[r²SCAN] KNa2ZnF5 [Immm]: mean Bader effective charge Q_B of K = 0.90 e, mean Bader effective charge Q_B of Na = 0.90 e, mean Bader effective charge Q_B of Zn = 1.49 e, mean Bader effective charge Q_B of F = -0.84 e